Calculated properties

wurtzite aluminum nitride [P6<sub>3</sub>mc, No. 186], Ir-on-Al substitution (Ir<sub>Al</sub>), defect charge -1, spin moment 3 μ<sub>B</sub>, concentration 1·10²⁰ cm⁻³, neglecting scattering by free electrons and holes | r²SCAN + T-matrix and Boltzmann transport (remark: this method missed its lab check on dopants that give free carriers; the defect's scattering is probably a little low; leaves out scattering by the defect's spin or reorientation) | average rate of phonon scattering by defects at 2 THz 610 ns⁻¹ | average rate of phonon scattering by defects at 3 THz 35 ns⁻¹ | average rate of phonon scattering by defects at 4 THz 29 ns⁻¹ | average rate of phonon scattering by defects at 6 THz 71 ns⁻¹ | average rate of phonon scattering by defects at 8 THz 120 ns⁻¹ | average rate of phonon scattering by defects at 12 THz 130 ns⁻¹
amorphous Si<sub>3</sub>N<sub>4</sub> surface with 4.3 F/nm² and 4.3 NH/nm², etch step (*N)2(*NH)SiF + HF(g) → (*N)(*NH)SiF2 + *NH (HF breaking the Si-N back bond (to *N)), Si site with initial bond lengths Si-F 1.59 Å and Si-N 1.69, 1.80, 1.84 Å, breaking the 1.80 Å bond, 1.16 nm² cell | r²SCAN+rVV10 (remark: this method missed its lab check on barriers; its edge-sharing tetrahedra may be unusually reactive; one patch of a glass that a learned potential made; one site of one small amorphous model; the surface is metastable, as it has a lower form) | reaction barrier measured from the adsorbed initial state 1.16 eV | barrier height relative to the separated reactants 0.66 eV
amorphous In-Zn oxide (In:Zn = 1:2), O atom (neighbours Zn at 2.02 Å (which has 5 O), Zn at 2.06 Å (4 O), In at 2.38 Å (6 O), In at 2.41 Å (6 O), In at 2.42 Å (6 O)), defect-free, quenched sample 4 | LAK ΔSCF on r²SCAN geometries (remark: not checked against measurements; a learned potential made the glass) | O 1s core-level shift (CLS) from the mean O binding energy in the pristine film 0.00 eV
clean Cu<sub>2</sub>O(111) surface, C atom (bonded to 3 H and N; one of 2 alike) of intact adsorbed SiMe3(NMe2), areal coverage of 0.81 per square nanometer | r²SCAN on r²SCAN+rVV10 geometries (remark: another termination may be more stable; the surface is metastable, as it has a lower form) | net Bader charge of the carbon atom in the ground state 0.26 e | atoms-in-molecules (AIM) charge on C with the core vacancy present and its charge counted -0.82 e | increase in the adsorbate's Bader electron population with the core hole (an overestimate of the charge transfer) 0.17 | range of initial-state C 1s core-level shifts among like atoms (max − min) 0.11 eV
the reaction BH2OC(CH3)(CHC(CH3)(O))* → acac* + BH2* on Ir(100), acac: acetylacetonate | optB88-vdW//rev-vdW-DF2 (remark: the same calculation in rev-vdW-DF2 missed its lab check; the barrier may be far too high, as the path may not begin at the reactant's lowest pose; a reactant or product has no intact minimum; further bonds break past the saddle) | transition-state energy relative to the gas-phase reactant -0.79 eV
uncovered (110) face of molybdenum, C atom (bonded to H, 2 C and Co; one of 3 alike) of intact adsorbed CoCp2, areal coverage of 0.89 per square nanometer | PBEsol ΔSCF on r²SCAN+rVV10 geometries (remark: not checked against measurements; partly dissociated, with a bond stretched by over 18%) | C 1s BE shift from C with 4 bonded H neighbors in CH<sub>4</sub> vapor (WF of the adsorbate-free surface added) -1.90 eV
zero-bias junction of FE ZrO<sub>2</sub>(001) (Pca2_1) with Ti-terminated TiN(111) on both sides, 8 cation planes thick, rock-salt TiN strained to fit the film, abrupt single-domain model, polarization counted from cubic fluorite, with 1/2 H added for each outermost cation at its top interface, polarized away from the top interface | PBEsol with a finer k-mesh on r²SCAN+rVV10 geometries (remark: the same calculation in HSE06 missed its lab check; a band edge is near the Fermi level in r2SCAN+rVV10, so carriers may spill into the film; electrons in the film probably pin an interface's barrier) | electron barrier height for polarization directed away from the interface 0.61 eV | electron barrier height for polarization directed toward the interface 0.26 eV | E<sub>F</sub> − E<sub>V</sub> at the interface that the polarisation points away from 3.26 eV | φ<sub>Bp</sub> at the interface where P points from the film into the electrode 3.60 eV
gas-phase ligand-exchange reaction CuI + Al(CH<sub>3</sub>)<sub>2</sub>Cl → CuCl + Al(CH<sub>3</sub>)<sub>2</sub>I | ωB97X-D3(BJ) | ΔS of reaction at 1 bar and 298 K 0.3 J/(mol K) | zero-point energy correction to the reaction enthalpy -0.5 kJ mol⁻¹
a-SiO<sub>2</sub> (4.1 OH/nm²), O atom (in CH5OSi; bonded to H and Si; accepting an H bond from O) of the adsorbed product of the step O-SiHMe(OEt)* + H2O → O-SiHMe(OH)* + EtOH (earlier: SiHMe(OEt)2 binds at O-H and loses OEt as EtOH), areal coverage of 0.69 per square nanometer | r²SCAN+rVV10 (remark: one small patch, and a learned potential made the glass; the surface is metastable, as it has a lower form; the product may have lower forms) | bonded O–H distance 0.96 Å | bonded O–Si distance 1.66 Å | accepted H-bond length (H···acceptor, O donor) 1.73 Å | z − z(top heavy atom of the adsorbate-free surface) -0.7 Å
cubic cobalt disilicide (CoSi<sub>2</sub>) [Fm-3m, No. 225], free-standing 0.6 nm diameter [100] nanowire, Co<sub>4</sub>Si<sub>8</sub> per period, 12 atoms in total | r2SCAN meta-GGA (remark: partly reconstructed from the ideal cut; magnetic here, unlike the bulk, perhaps spuriously; another spin state competes; another spin state is nearly tied, and may conduct very differently) | smearing-broadened DOS(E<sub>F</sub>) for an in-gap Fermi level 0.0345 states/(eV atom)
amorphous phase of In-Ga-Zn-O with 2:1:3 cation stoichiometry, Zn atom (bonded to 4 O at 1.92 to 1.99 Å), quenched structure 6, no defects | r2SCAN meta-GGA (remark: such values missed their lab check; a learned potential made the glass) | ⁶⁷Zn NMR quadrupolar coupling parameter C_Q 11.7 MHz | electric field gradient asymmetry parameter 0.82
a-LaAlO<sub>3</sub>, reaction Al-O + NH3 → Al-NH2 + H-O of one molecule with one Al-O bond, at one 1.78 Å bond picked for a low transition state and for a low product, with the attacked Al bonded to 4 O, and the leaving O to 3 Al and 1 La at angles of 91°, 92° and 175° to the bond | rev-vdW-DF2 on r²SCAN+rVV10 geometries (remark: the same calculation in r2SCAN+rVV10 missed its lab check on reaction energies; a learned potential made the glass; other bonds change too; the search is unsure in glasses with a metal) | reaction energy ΔE referenced to the isolated molecule and the bare glass, negative if favorable 0.15 eV
amorphous phase of In-Ga-Zn-O with 2:1:1 cation stoichiometry, O atom (neighbours Ga at 1.88 Å (which has 4 O), Zn at 1.96 Å (4 O), In at 2.09 Å (4 O)), quenched structure 5, no defects, broadening of 1 eV, energy axis shifted so the ZnO peak matches experiment | r²SCAN with half a core hole (remark: such values missed their lab check; a learned potential made the glass) | O K-edge onset energy (σ = 0.25 Mb) 531.60 eV | O K-edge XAS centroid (528–548 eV) 538.63 eV | O K-edge XAS peak position (1st of 3 peaks) 533.1 eV | hν at the 2nd of 3 O K-edge absorption maxima 536.4 eV | O K-edge photoabsorption peak location (no. 3 of 3) 538.7 eV
wurtzite gallium(III) nitride [P6<sub>3</sub>mc, No. 186], Li–Li defect pair (Li<sub>Ga</sub>–Li<sub>i</sub>), minimum-energy configuration at every charge state | r2SCAN meta-GGA (remark: not checked against measurements) | relaxation volume at charge -1, Fermi level at the top of the valence band 3.8 Å³ | relaxation volume in charge state -1 with the Fermi level at the conduction band minimum -1.9 Å³ | dΔE_f/dε for (001) in-plane biaxial strain (positive in tension), q = -1, ε<sub>F</sub> = 0 at the VBM -74 meV/% | dE_f/dε for uniaxial stress ∥ [100] (ε > 0 in tension, q = -1, E<sub>F</sub> = E<sub>VBM</sub>, min. over orientations) -34 meV/% | strain coefficient of the formation energy (tension positive) for uniaxial loading along [100] with free lateral relaxation, most positive over orientations, charge -1, Fermi level at E<sub>V</sub> -6 meV/%
yttrium–gadolinium co-doped tetragonal HfO<sub>2</sub> (P42/nmc), on 6.25% and 6.25% of cation sites respectively, with 3.12% of O sites vacant as compensation, cell and ions relaxed to zero stress, single Hf<sub>28</sub>Y<sub>2</sub>Gd<sub>2</sub>O<sub>62</sub> SQS cell | DFT-LDA (remark: the same calculation in r2SCAN+rVV10 missed its lab check; the tetragonal cell is distorted, and is tetragonal only on average) | energy relative to the polar orthorhombic Pca2_1 phase -26.6 meV per formula unit
Ni [Fm-3m], I trapped at a vacancy, ferromagnetic, I next to 12 Ni | RPBE | d<sub>min</sub>(I-Ni) 2.61 Å | off-centre distance of iodine from the closest ideal nickel site (vacated) 0.00 Å